With Stillinger-Weber (force field), we obtain for HgZnSSe [P3m1] a cell volume per atom of 23.9 Å^3/atom.
With PBEsol, we obtain for a neutral missing O atom (v(O)) (site 1 of 8) in SiO2 (silica) [P1] (24-atom supercell, Si-rich conditions) an E_form of 1.35 eV.